First-principles data

| Formula | Space group | Case | Functional | Result |
|---|---|---|---|---|
| Si5C4Ge | Imm2 | - | GGA-PBEsol | DOS near E_F (about ±0.2 eV) 0.096 states/eV per atom |
| TiMo₂NbO₈ | Cmmm, orthorhombic | at 4 GPa | revPBE | DOS near E_F (about ±0.4 eV) 0.421 states/eV per atom |